Crystal, Space group, System, Functional, Remark, Result
monoclinic ZnGaInO4, "P2/m, monoclinic", "gallium–oxygen divacancy, cation-ordered structure, O site coordinated by 2 Ga + 2 Zn, average distance 1.99 Å, total magnetic moment 1 μB for q = +2 and 2 μB for q = +1, metastable configuration for q = +2", HSE06, may be a broken-symmetry spin state; one charge is never the lowest (negative U); from an extrapolated curve; such values missed their lab check, "lattice relaxation energy in charge state +2, starting from the relaxed structure of charge state +1 0.93 eV; dimensionless Huang–Rhys coupling constant S for the defect relaxing in charge state +2 from its charge +1 geometry 30"
beta-Ga2O3, -, "As substitutional on O, 4-coordinate O site, mean O–Ga bond length 2.01 Å, spin-only moments 0 μB (charge +3) and 1 μB (charge +2), charge +2 in a higher-lying local minimum", r2SCAN, it has rearranged away from the named sites; one charge is never the lowest (negative U); such values missed their lab check, "lattice relaxation energy in charge state +3, starting from the relaxed structure of charge state +2 1.72 eV; dimensionless Huang–Rhys coupling constant S for the defect relaxing in charge state +3 from its charge +2 geometry 49; effective mode energy in charge state +3, one-dimensional +3/+2 configuration coordinate 31 meV; effective mode energy in charge state +2, one-dimensional +3/+2 configuration coordinate 31 meV"
β-Si3N4, P63/m, "S on N's site, on the N site with 3 Si neighbours at a mean 1.74 Å, net spin 1 μB at charge -2 and 0 μB at charge -3, in a metastable form at charge -3", HSE06, it has rearranged away from the named sites; one charge is never the lowest (negative U); such values missed their lab check, "lattice relaxation energy in charge state -2, starting from the relaxed structure of charge state -3 1.06 eV; dimensionless Huang–Rhys coupling constant S for the defect relaxing in charge state -2 from its charge -3 geometry 30; effective mode energy in charge state -2, one-dimensional -2/-3 configuration coordinate 30 meV; lattice relaxation energy in charge state -3, starting from the relaxed structure of charge state -2 1.02 eV; dimensionless Huang–Rhys coupling constant S for the defect relaxing in charge state -3 from its charge -2 geometry 22; effective mode energy in charge state -3, one-dimensional -2/-3 configuration coordinate 39 meV"
monoclinic HfO2, -, "Rh substitutional on Hf, total magnetization (μB): 1 for q = -4, 0 for q = -5", HSE06, one charge is never the lowest (negative U); such values missed their lab check, "lattice relaxation energy in charge state -4, starting from the relaxed structure of charge state -5 1.06 eV; dimensionless Huang–Rhys coupling constant S for the defect relaxing in charge state -4 from its charge -5 geometry 44; effective mode energy in charge state -4, one-dimensional -4/-5 configuration coordinate 19 meV; lattice relaxation energy in charge state -5, starting from the relaxed structure of charge state -4 1.31 eV; dimensionless Huang–Rhys coupling constant S for the defect relaxing in charge state -5 from its charge -4 geometry 58; effective mode energy in charge state -5, one-dimensional -4/-5 configuration coordinate 19 meV"
α-Al2O3, -, "Ga substitutional on Al, total magnetization (μB): 1 for q = +1, 0 for q = 0", HSE06, from an extrapolated curve; such values missed their lab check, "lattice relaxation energy in charge state +1, starting from the relaxed structure of charge state 0 1.17 eV; dimensionless Huang–Rhys coupling constant S for the defect relaxing in charge state +1 from its charge 0 geometry 21"
alpha-quartz SiO2, P3221, "P on Si's site next to a vacancy of O, net spin 1 μB at charge 0 and 0 μB at charge -1, in a metastable form at charge -1", r2SCAN, such values missed their lab check, "lattice relaxation energy in charge state 0, starting from the relaxed structure of charge state -1 1.37 eV; dimensionless Huang–Rhys coupling constant S for the defect relaxing in charge state 0 from its charge -1 geometry 33; effective mode energy in charge state 0, one-dimensional 0/-1 configuration coordinate 34 meV; lattice relaxation energy in charge state -1, starting from the relaxed structure of charge state 0 1.45 eV; dimensionless Huang–Rhys coupling constant S for the defect relaxing in charge state -1 from its charge 0 geometry 32; effective mode energy in charge state -1, one-dimensional 0/-1 configuration coordinate 38 meV"
4H-SiC, P63mc, "Os on Si's site, on the quasi-cubic site of Si, net spin 1 μB at charge +1 and 0 μB at charge 0, in a metastable form at charge 0", HISS, such values missed their lab check, "lattice relaxation energy in charge state +1, starting from the relaxed structure of charge state 0 0.27 eV; dimensionless Huang–Rhys coupling constant S for the defect relaxing in charge state +1 from its charge 0 geometry 3.3; effective mode energy in charge state +1, one-dimensional +1/0 configuration coordinate 70 meV; lattice relaxation energy in charge state 0, starting from the relaxed structure of charge state +1 0.27 eV; dimensionless Huang–Rhys coupling constant S for the defect relaxing in charge state 0 from its charge +1 geometry 3.3; effective mode energy in charge state 0, one-dimensional +1/0 configuration coordinate 70 meV"
w-AlN, -, "vacant Al site, total magnetization (μB): 3 for q = 0, 2 for q = -1", HISS, such values missed their lab check, "lattice relaxation energy in charge state 0, starting from the relaxed structure of charge state -1 0.81 eV; dimensionless Huang–Rhys coupling constant S for the defect relaxing in charge state 0 from its charge -1 geometry 12; effective mode energy in charge state 0, one-dimensional 0/-1 configuration coordinate 59 meV; lattice relaxation energy in charge state -1, starting from the relaxed structure of charge state 0 0.83 eV; dimensionless Huang–Rhys coupling constant S for the defect relaxing in charge state -1 from its charge 0 geometry 12; effective mode energy in charge state -1, one-dimensional 0/-1 configuration coordinate 62 meV"
diamond cubic Si, Fd-3m, "interstitial Au, net spin 1 μB at charge 0 and 0 μB at charge -1, in a metastable form at charge -1", r2SCAN, one charge is never the lowest (negative U); one charge would lose its carrier to a band; such values missed their lab check, "lattice relaxation energy in charge state 0, starting from the relaxed structure of charge state -1 0.01 eV; dimensionless Huang–Rhys coupling constant S for the defect relaxing in charge state 0 from its charge -1 geometry 0.20; effective mode energy in charge state 0, one-dimensional 0/-1 configuration coordinate 33 meV; lattice relaxation energy in charge state -1, starting from the relaxed structure of charge state 0 0.01 eV; dimensionless Huang–Rhys coupling constant S for the defect relaxing in charge state -1 from its charge 0 geometry 0.20; effective mode energy in charge state -1, one-dimensional 0/-1 configuration coordinate 33 meV"
HfZrO4, Pc, "W on Hf's site, net spin 2 μB at charge -2 and 1 μB at charge -3", r2SCAN, one charge is never the lowest (negative U); such values missed their lab check, "lattice relaxation energy in charge state -2, starting from the relaxed structure of charge state -3 1.14 eV; dimensionless Huang–Rhys coupling constant S for the defect relaxing in charge state -2 from its charge -3 geometry 50; effective mode energy in charge state -2, one-dimensional -2/-3 configuration coordinate 18 meV; effective mode energy in charge state -3, one-dimensional -2/-3 configuration coordinate 16 meV"
tetragonal ordered Ge0.25Si0.75, "P-4m2, tetragonal", "Er substitutional on Si, ordered alloy, Wyckoff 2g, site coordination 2 Si + 2 Ge, d_avg = 2.38 Å", r2SCAN with HSE06 band edges, "a charge may not be stable; unreliable, as a larger cell changes the relaxation energy greatly; this method missed its lab check on levels", lattice relaxation energy for electron capture by the 0 charge state 0.55 eV; mean phonon energy ħω for electron capture at q = 0 16 meV
A-La2O3, -, "Al substitutional on La, total magnetization (μB): 0 for q = 0, 1 for q = -1", DD-r2SCAN, depends on the cell's size; from an extrapolated curve; such values missed their lab check, "lattice relaxation energy in charge state -1, starting from the relaxed structure of charge state 0 0.97 eV; dimensionless Huang–Rhys coupling constant S for the defect relaxing in charge state -1 from its charge 0 geometry 29"
wurtzite GaN, "P6_3mc, hexagonal", "N-on-Ga antisite, total magnetization (μB): 1 for q = -1, 2 for q = -2", HSE06, the spin is unsure; such values missed their lab check, "lattice relaxation energy in charge state -1, starting from the relaxed structure of charge state -2 0.80 eV; dimensionless Huang–Rhys coupling constant S for the defect relaxing in charge state -1 from its charge -2 geometry 16; effective mode energy in charge state -1, one-dimensional -1/-2 configuration coordinate 46 meV; lattice relaxation energy in charge state -2, starting from the relaxed structure of charge state -1 0.95 eV; dimensionless Huang–Rhys coupling constant S for the defect relaxing in charge state -2 from its charge -1 geometry 17; effective mode energy in charge state -2, one-dimensional -1/-2 configuration coordinate 52 meV"
zinc-blende InP, F-43m, "Fe on In's site, net spin 5 μB at charge 0 and 4 μB at charge -1", HSE06, this level is far from its measurements; such values missed their lab check, "lattice relaxation energy in charge state 0, starting from the relaxed structure of charge state -1 0.12 eV; dimensionless Huang–Rhys coupling constant S for the defect relaxing in charge state 0 from its charge -1 geometry 5.1; effective mode energy in charge state 0, one-dimensional 0/-1 configuration coordinate 21 meV; lattice relaxation energy in charge state -1, starting from the relaxed structure of charge state 0 0.12 eV; dimensionless Huang–Rhys coupling constant S for the defect relaxing in charge state -1 from its charge 0 geometry 5.0; effective mode energy in charge state -1, one-dimensional 0/-1 configuration coordinate 22 meV"
C, Fd-3m, "Ga on C's site, net spin 2 μB at charge +1 and 1 μB at charge 0", HSE06, such values missed their lab check, "lattice relaxation energy in charge state +1, starting from the relaxed structure of charge state 0 0.18 eV; dimensionless Huang–Rhys coupling constant S for the defect relaxing in charge state +1 from its charge 0 geometry 2.7; effective mode energy in charge state +1, one-dimensional +1/0 configuration coordinate 67 meV; lattice relaxation energy in charge state 0, starting from the relaxed structure of charge state +1 0.23 eV; dimensionless Huang–Rhys coupling constant S for the defect relaxing in charge state 0 from its charge +1 geometry 2.8; effective mode energy in charge state 0, one-dimensional +1/0 configuration coordinate 81 meV"
wurtzite ZnO, P63mc, "vacancy of O next to interstitial H, net spin 0 μB at charge +3 and 1 μB at charge +2, in a metastable form at charge +3", HSE06, one charge is never the lowest (negative U); the pair isn't bound at some charges; from an extrapolated curve; such values missed their lab check, "lattice relaxation energy in charge state +2, starting from the relaxed structure of charge state +3 1.15 eV"